At the HSE06 on r2SCAN+rVV10 geometries level, an SnS-type monolayer of SnSe (at +4% strain along the zigzag axis with the other axis held, relaxed from a polar start) (remark: not checked against measurements) shows an in-plane 2D polarization of 289 pC/m and an effective charge of a metal atom over its polar displacement of 4.4 e.